Calculated properties

Formula  Case  Functional  Remark  Log10 of the net rate per site in s⁻¹, ignoring competing reactions (150 °C)  Log10 of the net rate per site in s⁻¹, ignoring competing reactions (250 °C)  Log10 of the net rate per site in s⁻¹, ignoring competing reactions (350 °C)
amorphous SiO$_2$ surface bearing 4.1 OH groups per nm²  reaction O-H* + HfI4 → O-HfI3* + HI at a full inhibitor layer of butylphosphonic acid (bound by BuPO3H2 + OH* → PC4H10O3* + H2O; 3.4 per nm²), lateral cell area 1.45 nm², under 10 Pa of gas  transition-state theory on HSE06-D3(BJ)//r²SCAN+rVV10  not checked against measurements; an unconfirmed saddle; one patch of a glass that a learned potential made; the separated products may be too high; the slab has a lower form; with estimated vibrations  -19.5  -13.3  -9.1